First-principles data

Formula & System & Functional & Remark & Isotropic ²⁹Si hyperfine coupling a [MHz] & Axial ²⁹Si hyperfine coupling b (A∥ = a + 2b) [MHz] \\
\hline
3C-SiC & defect pair of a B-on-C substitution and an Al-on-Si substitution (B_C–Al_Si), 3C polytype, charge -1, spin 1/2, about C3v symmetry, nucleus: Si with 4 C at 1.87 to 1.89 Å, 4.66 Å from the atom with the most spin, mean of 3 alike & r2SCAN on HSE06 geometries & the isotropic part lacks core polarization & -5.73 & -1.23 \\